Computed values

monoclinic CoCaP$_{4}$O$_{12}$ (C2/c) was studied in r2SCAN+U, where its Co 3d electron count per atom (filled states) equals 7.2, its centroid of the occupied Co 3d PDOS (E$_{VBM}$ = 0) equals -2.16 eV, its P 3p electron count per atom (filled states) equals 1.1, its centroid of the occupied P 3p PDOS (E$_{VBM}$ = 0) equals -6.52 eV, its O 2p electron count per atom (filled states) equals 5.1 and its centroid of the occupied O 2p PDOS (E$_{VBM}$ = 0) equals -3.71 eV.

Within r2SCAN meta-GGA, tetragonal RhCaGe (P4/nmm) is found to have a Rh 4d electron count per atom (filled states) of 8.5, a centre of gravity of the occupied Rh 4d states with respect to the Fermi energy of -3.02 eV, a Ge 4s electron count per atom (filled states) of 1.5, a centre of gravity of the occupied Ge 4s states with respect to the Fermi energy of -9.20 eV, a Ge 4p electron count per atom (filled states) of 3.3 and a centre of gravity of the occupied Ge 4p states with respect to the Fermi energy of -3.20 eV.

orthorhombic SnRu$_{2}$Ce$_{2}$ (Cmmm) was studied in r2SCAN meta-GGA, where its Sn 5s electron count per atom (filled states) equals 1.4, its centre of gravity of the occupied Sn 5s states with respect to the Fermi energy equals -7.46 eV, its Sn 5p electron count per atom (filled states) equals 2.5 and its centre of gravity of the occupied Sn 5p states with respect to the Fermi energy equals -2.26 eV.

rhombohedral TlMn$_{3}$C$_{4}$O$_{12}$ (R32) was studied in r2SCAN+U, where its C 2p electron count per atom (filled states) equals 1.4, its centre of gravity of the occupied C 2p states with respect to the Fermi energy equals -7.30 eV, its O 2p electron count per atom (filled states) equals 4.8 and its centre of gravity of the occupied O 2p states with respect to the Fermi energy equals -4.52 eV.

La2PdGa3 (P63/mmc) was studied in r2SCAN meta-GGA, where its La 5d electron count per atom (filled states) equals 2.3, its centre of gravity of the occupied La 5d states with respect to the Fermi energy equals -2.25 eV, its La 4f electron count per atom (filled states) equals 0.2, its centre of gravity of the occupied La 4f states with respect to the Fermi energy equals -1.42 eV, its Pd 4d electron count per atom (filled states) equals 9.2 and its centre of gravity of the occupied Pd 4d states with respect to the Fermi energy equals -3.32 eV.

monoclinic YLa$_{2}$K$_{3}$Se$_{6}$ (C2/m) was studied in r2SCAN+rVV10, where its K 3p electron count per atom (filled states) equals 6.0, its centroid of the occupied K 3p PDOS (E$_{VBM}$ = 0) equals -12.86 eV, its La 5d electron count per atom (filled states) equals 1.8, its La 4f electron count per atom (filled states) equals 0.2, its centroid of the occupied La 4f PDOS (E$_{VBM}$ = 0) equals -0.69 eV and its Y 4d electron count per atom (filled states) equals 1.7.

Within r2SCAN+rVV10, Te2SeO7 (Pmn21) is found to have a Te 5s electron count per atom (filled states) of 1.5, a centroid of the occupied Te 5s PDOS (E$_{VBM}$ = 0) of -8.31 eV, a Te 5p electron count per atom (filled states) of 1.8, a centroid of the occupied Te 5p PDOS (E$_{VBM}$ = 0) of -4.91 eV, a Se 4p electron count per atom (filled states) of 1.4 and a centroid of the occupied Se 4p PDOS (E$_{VBM}$ = 0) of -5.99 eV.

Within r2SCAN meta-GGA, tetragonal InPt$_{12}$Mg$_{3}$ (P4/mmm) is found to have a Pt 5d electron count per atom (filled states) of 9.0, a centre of gravity of the occupied Pt 5d states with respect to the Fermi energy of -3.27 eV, an In 5s electron count per atom (filled states) of 1.2, a centre of gravity of the occupied In 5s states with respect to the Fermi energy of -6.27 eV, an In 5p electron count per atom (filled states) of 2.1 and a centre of gravity of the occupied In 5p states with respect to the Fermi energy of -4.73 eV.

CrSnSe3 (R-3) was studied in r2SCAN+rVV10, where its Cr 3d electron count per atom (filled states) equals 4.7, its centroid of the occupied Cr 3d PDOS (E$_{VBM}$ = 0) equals -2.26 eV, its Sn 5s electron count per atom (filled states) equals 1.3, its centroid of the occupied Sn 5s PDOS (E$_{VBM}$ = 0) equals -7.79 eV, its Sn 5p electron count per atom (filled states) equals 2.2 and its Se 4p electron count per atom (filled states) equals 4.5.

Within r2SCAN meta-GGA, monoclinic Ga$_{3}$Pt$_{2}$Pd$_{5}$ (C2/m) is found to have a Ga 4p electron count per atom (filled states) of 2.0 and a centre of gravity of the occupied Ga 4p states with respect to the Fermi energy of -4.23 eV.

Within r2SCAN meta-GGA, monoclinic Rh$_{3}$Fe$_{9}$B$_{4}$ (Pm) is found to have a Fe 3d electron count per atom (filled states) of 6.7, a centre of gravity of the occupied Fe 3d states with respect to the Fermi energy of -2.92 eV, a Rh 4d electron count per atom (filled states) of 8.2, a centre of gravity of the occupied Rh 4d states with respect to the Fermi energy of -3.39 eV, a B 2p electron count per atom (filled states) of 2.8 and a centre of gravity of the occupied B 2p states with respect to the Fermi energy of -4.63 eV.

tetragonal Ga$_{2}$InY$_{5}$ (I4/mcm) was studied in r2SCAN meta-GGA, where its Y 4d electron count per atom (filled states) equals 1.9, its centre of gravity of the occupied Y 4d states with respect to the Fermi energy equals -1.54 eV, its In 5s electron count per atom (filled states) equals 1.2, its centre of gravity of the occupied In 5s states with respect to the Fermi energy equals -5.71 eV, its In 5p electron count per atom (filled states) equals 2.8 and its centre of gravity of the occupied In 5p states with respect to the Fermi energy equals -1.48 eV.